* ordered In1.75Ga0.25O3 (C2/c), Mg substituting for In, Wyckoff position 4a (0, 0, 0): r2SCAN with HSE06 band edges (remark: further charges may be stable) zero-phonon line energy E_ZPL for capture of an electron by the defect with charge 0 1.84 eV, relaxation energy E_rel (electron capture, initial charge 0) 0.76 eV, mean phonon energy E_ph for capture of an electron by the 0 charge state 50 meV, lower-bound estimate of the Huang–Rhys parameter S for electron trapping in charge state 0 15.0, configuration-coordinate crossing-point barrier for electron capture by the 0 charge state 0.39 eV, photoluminescence peak energy for radiative recombination of a conduction-band electron with the defect in charge state 0 1.08 eV
* Cu2GaAlSe4 (I-42m), Si on Al's site, in the growth that favours it most: r2SCAN with HSE06 band edges defect formation energy E^f for a mid-gap Fermi level 0.63 eV
* Ga1 In1 O4 Zn1 (P2/m), vacant In site neighboring Si substituting for Ga, alloy with ordered site occupancy: DFT (r2SCAN) (remark: Si_Ga–v_In(0) can rearrange into a lower defect; Si_Ga–v_In can rearrange into a lower defect) metastable (0/−) level relative to the valence band maximum 0.19 eV
* CuAu-I ordered InGaAs2 (P-4m2), Be on Ga's site next to Si on Ga's site, an ordered alloy: hybrid DFT (HSE06) (remark: Be_Ga–Si_Ga(0) can rearrange into a lower defect) pairing energy ((Be_{Ga}–Si_{Ga})^{0} from Be_{Ga}^{-} + Si_{Ga}^{+}, > 0 is attractive) 0.25 eV
* HgWO4 (C2/c), neutral W vacancy, W-rich: DFT (r2SCAN) unrelaxed E_form 18.18 eV, ΔM_net 2 μ_B
* Cu2GeTe1.467Se1.533 (Imm2), random mixed crystal: r2SCAN+rVV10 E_form -0.18 eV atom⁻¹
* Ga1 Ge1 Li1 (P63mc), (10-10)-oriented surface, 2 Li termination above GaGe: DFT (r2SCAN) WF 3.09 eV
* BN, P migration by the interstitial mechanism, zinc-blende, charge +1: RPA+ on HSE06's orbitals (remark: At the highest saddle the closed shell isn't the lowest electronic state; this method missed its lab check) E_mig for diffusion in three dimensions 4.13 eV
* Ag2 Bi1 O3 (Pnn2), vacant O site, Wyckoff 4c, x = 0.11, y = 0.71, z = 0.51, at equilibrium with the competing phases the host would decompose into: r2SCAN with HSE06 band edges (remark: further charges may be stable) defect formation energy E^f for a mid-gap Fermi level 0.61 eV
* N5 Ta3 (Cmcm), C substituting for Ta, 8f (0, 0.13, 0.56): r2SCAN with HSE06 band edges (3+/−) level relative to the valence band maximum 0.87 eV, (3+/−) level's depth below the conduction band minimum 1.37 eV
* stannite CuZn2GaS4, (001)-oriented surface, a half layer of Zn termination above 2 S: DFT (r2SCAN) E_surf 0.77 J/m2
* Ag1 In1 S2 (R-3m), In-on-S antisite: hybrid DFT (HSE06) (remark: further charges may be stable) (3+/2+) level relative to the valence band maximum 0.82 eV, (3+/2+) level's depth below the conduction band minimum 0.09 eV, (2+/+) level relative to the valence band maximum 0.87 eV, (2+/+) level's depth below the conduction band minimum 0.04 eV, (+/0) level relative to the valence band maximum 0.90 eV, (+/0) level's depth below the conduction band minimum 0.01 eV
* ordered Hf0.5Zr0.5O2 (Cmmm), P substituting for Zr, at the allowed chemical potentials that minimize its formation energy: r2SCAN with HSE06 band edges ΔE_f(q = 0) with the Fermi energy at the VBM 3.85 eV, ΔE_f(q = -1) with the Fermi energy at the VBM 6.83 eV
* O1 Sc3 Zn3 (Fd-3m), (100)-oriented surface, Sc termination above 2 Zn: DFT (r2SCAN) WF 3.70 eV
* NaGaO2 (Pna21), Mg on Na's site: hybrid DFT (HSE06) (remark: further charges may be stable) (+/0) level relative to the valence band maximum 4.53 eV, (+/0) level's depth below the conduction band minimum 0.13 eV
* rutile GeO2 (P42/mnm), (100)-oriented surface, O termination above Ge: DFT (r2SCAN) isotropic surface stress f (tensile positive) 2.4 N/m